Formula & Symmetry & Functional & Remark & Calculated E$_{gap}$ [eV] \\
\hline
CsK$_2$Bi & F$\bar{4}$3m & HSE06 & - & 0.56 \\
ThMn2Si2 & I4/mmm & PBE & - & 0.00 \\
MoFe$_2$B$_4$ & Immm & PBE & - & 0.00 \\
BiGaO3 & R-3 & r2SCAN & - & 3.57 \\
SmPdSb & P6$_3$mc & PBE & 4f levels left out & 0.00 \\
K5Na3S4 & I-42m & HSEsol & - & 3.32 \\
Pb$_2$CuReO$_6$ & P$\bar{1}$ & HSE06 & - & 2.82 \\
LaCrOSe & P4/nmm & HSE06 & - & 1.60 \\
CuVF$_8$ & P2$_1$ & r2SCAN+U & - & 1.92 \\
AcAuSn & F-43m & HSE06 & - & 0.12 \\
monoclinic Cu₂ZnB₂S₅ & C2 & HSE06 & - & 2.88 \\
ordered HfI$_{1.5}$Br$_{0.5}$ & P2$_1$/m & r2SCAN+rVV10 & - & 0.47 \\